{"formula": "ordered Hf0.5Zr0.5O2", "sg": "Pc", "case": "(Ta_Hf–H_i) defect complex, polar orthorhombic phase, Hf and Zr in alternate (001) planes, charge -1, spin 1/2, about C1 symmetry, nucleus: Ta with 1 H at 1.82 Å and 7 O at 2.01 to 2.75 Å, part of the defect and with the most spin", "xc": "PBEsol on HSE06 geometries", "remark": "transition-metal guests' couplings missed their lab check; much of the isotropic part may be the PAW potential's error; the PAW potential made test molecules' isotropic parts too large; the orbital term is left out, and may be large; the isotropic part lacks core polarization", "isotropic ¹⁸¹Ta hyperfine coupling a [MHz]": -149}